{"compound": "half-Heusler GePtTi", "space_group": "F-43m, no. 216", "system": "Pd_Ge, 1-in-8 replacement", "method": "vdW-DF3-opt1", "substitution energy [eV]": 2.43}
{"compound": "(101) Cs2I4Te surface", "space_group": "I4/mmm, no. 139", "system": "film thickness 12.9 Å", "method": "hybrid DFT (HSE06)", "surface energy [J/m2]": 0.05}
{"compound": "Sr2Au3Ga6", "space_group": "P31m", "system": "neutral Au interstitial, 33-atom cell, from the pure elements", "method": "DFT (PBEsol)", "formation energy [eV]": 0.50}
{"compound": "CuGeZr", "space_group": "I4/mmm, no. 139", "method": "SCAN+rVV10", "remark": "doubtful: it includes the strain energy of another functional's geometry", "formation energy [eV/atom]": -0.71}
{"compound": "(100) MgPd5Zn2 surface", "space_group": "I4/mmm, no. 139", "system": "film thickness 10.2 Å", "method": "vdW-DF-C09", "density of states within about 0.2 eV of the Fermi level [states/eV per atom]": 0.212}
{"compound": "(11-20) I6MnSbTl surface", "space_group": "P312, no. 149", "system": "film thickness 11.3 Å", "method": "hybrid DFT (HSE06)", "mean distance to the nearest neighbour [Å]": 2.878, "distance between the film's outermost nuclei [Å]": 11.56, "shortest distance between two atoms [Å]": 2.707}
{"compound": "NbW3", "space_group": "P42/mmc, no. 131", "system": "Mn_Nb, 1-in-8 replacement", "method": "HSE12s", "density of states within about 0.4 eV of the Fermi level [states/eV per atom]": 0.493}
{"compound": "BaCu2Si", "space_group": "Pmmn, no. 59", "method": "HSE12s", "density of states within about 0.4 eV of the Fermi level [states/eV per atom]": 0.275}
{"compound": "Al2Br2I4Sn", "space_group": "P1, no. 1", "method": "r²SCAN+D3(BJ)", "hole mass (harmonic mean over directions) [m_e]": 1.061, "energy of mixing from Al2SnI6 and Al2SnBr6 in the R3 structure [meV/atom]": -1.275}
{"compound": "Al2Ru", "space_group": "I4/mmm, no. 139", "system": "Ni_Al, 1-in-18 replacement", "method": "hybrid DFT (HSE06)", "theoretical gap between filled and empty levels [eV]": 0.000}
{"compound": "YNiAu", "space_group": "P21/c", "method": "r²SCAN+rVV10", "volume [Å³/atom]": 18.4}
{"compound": "(100) NScTi surface", "space_group": "Pnma, no. 62", "system": "film thickness 8.0 Å", "method": "MS-PBEl", "theoretical band gap [eV]": 0.00}